Relaxed structures from a DFT study of these cases:
- cleavage on the (0001) plane of MoTe2 (P63/mmc); 2H polytype
- the (0001) surface of MoTe2 (P63/mmc); 2H polytype, cut between atomic planes 3.52 Å apart, with Te outermost on both sides

They can include metastable forms, forms that only their symmetry keeps from distorting, and reference structures, such as a clean host or a free molecule. Many lattices were held, and may come from another functional. Learned potentials proposed many of the starting structures, and made any amorphous part.

The crystal (MoTe2), relaxed in r2SCAN+rVV10 with the lattice free:
{"group": "P6_3/mmc", "cell": {"a": 3.546, "c": 14.214}, "sites": [["Mo", "2c", "1/3", "2/3", 0.25], ["Te", "4f", "1/3", "2/3", 0.6237]]}

A slab (4 Mo and 8 Te atoms), relaxed in r2SCAN+rVV10 with the first 4 atoms held:
12
Lattice="3.5459 0 0 1.7729 3.0708 0 0 0 37.4" pbc="T T F"
Mo 1.773 1.024 15.153
Te 3.546 2.047 16.948
Te 1.773 1.024 20.464
Mo 3.546 2.047 22.26
Te 1.78 1.009 6.235
Mo 3.552 2.033 8.028
Te 1.779 1.01 9.825
Te 3.547 2.046 13.357
Te 1.771 1.024 24.055
Te 3.552 2.092 27.59
Mo 1.78 1.069 29.386
Te 3.554 2.093 31.179

The crystal (MoTe2), relaxed in rev-vdW-DF2 with the lattice free:
{"group": "P6_3/mmc", "cell": {"a": 3.54, "c": 14.181}, "sites": [["Mo", "2c", "1/3", "2/3", 0.25], ["Te", "4f", "1/3", "2/3", 0.6223]]}

A slab (8 Mo and 16 Te atoms), relaxed in r2SCAN+rVV10 with the first 8 atoms held:
24
Lattice="3.5459 0 0 0 6.1416 0 0 0 37.4" pbc="T T F"
Mo 1.774 1.023 15.152
Mo 0.001 4.094 15.152
Te 0.001 2.047 16.948
Te 1.774 5.118 16.948
Te 1.774 1.023 20.464
Te 0.001 4.094 20.464
Mo 0.001 2.047 22.26
Mo 1.774 5.118 22.26
Te 1.774 1.022 6.211
Te 0.001 4.093 6.211
Mo 0.001 2.046 8.004
Mo 1.774 5.117 8.004
Te 1.774 1.023 9.802
Te 0.001 4.093 9.802
Te 0.001 2.047 13.356
Te 1.774 5.118 13.356
Te 1.774 1.023 24.056
Te 0.001 4.094 24.056
Te 0.001 2.048 27.61
Te 1.774 5.118 27.61
Mo 1.774 1.024 29.408
Mo 0.001 4.095 29.408
Te 0.001 2.048 31.201
Te 1.774 5.118 31.201
